DFT results

## AlGa2In3S4Te4 [Pm, monoclinic]
PET-OMat-S (machine-learned potential) results
Hill shear modulus: 6.27 GPa
VRH Young's modulus: 17.76 GPa
largest normal-mode wavenumber at the simulation cell's Brillouin-zone center: 322.2 cm-1
isotropic Poisson ratio (VRH): 0.416
polycrystalline longitudinal sound velocity: 2.986 km/s
polycrystalline transverse sound velocity: 1.131 km/s

## yttrium niobate [P21, monoclinic]
MACE-MPA-0 (machine-learned potential) results
Hill shear modulus: 63.26 GPa
VRH Young's modulus: 163.1 GPa